{"formula": "pristine Ru(0001)", "case": "surface Ru atom (bonded to 9 Ru, and to S of the adsorbate; 0.1 Å above the adsorbate-free surface's top heavy atom; one of 2 alike) beside intact adsorbed MeSH, coverage 0.99 per nm²", "xc": "r²SCAN on r²SCAN+rVV10 geometries", "remark": "at best metastable, as a reacted form is lower", "Ru Bader charge (ground state) [e]": 0.01, "Bader atomic charge q(Ru) in the core-hole final state, hole charge counted [e]": -0.27}
{"formula": "bare (110) face of RuAl", "case": "surface Ru atom (bonded to H, 6 Al and 4 Ru, and to Si of the adsorbate; 0.1 Å above the adsorbate-free surface's top heavy atom) beside reacted SiHCl3 (split into Cl2Si (on Ru), H (on Ru) and Cl (on Al and Ru)), coverage 1.00 per nm²", "xc": "r²SCAN on r²SCAN+rVV10 geometries", "remark": "other products may be lower", "Ru Bader charge (ground state) [e]": -1.83, "Bader atomic charge q(Ru) in the core-hole final state, hole charge counted [e]": -1.69}